Calculations on the reaction Hf-O + H2S → Hf-SH + H-O of one molecule with one Hf-O bond in amorphous HfSiO₄ network (for one representative 2.06 Å Hf–O bond, attacked Hf coordinated by 6 O, leaving O by 3 Hf, at 111° and 115° to the breaking bond) with rev-vdW-DF2 on r²SCAN+rVV10 geometries (remark: the same calculation in r2SCAN+rVV10 missed its lab check on reaction energies; a learned potential made the glass; other bonds change too; the search is unsure in glasses with a metal; the attacked bond doesn't fully break) yield a reaction energy (from the free gas and the empty glass, negative if favourable) of 1.05 eV.
Calculations on (W, N) co-doped anatase TiO₂ (1 W_Ti + 2 N_O in 16 f.u.) (most favorable arrangement found, cell and ions relaxed, space group Pm, axes referred to ideal anatase, a ≤ b) with LDA (remark: not checked against measurements) yield a lattice constant a of 3.734 Å, a lattice constant b of 3.784 Å, a lattice constant c of 9.451 Å, a volume per formula unit of 33.38 Å³ and a largest deviation of a cell angle from 90° of 0.4 degrees.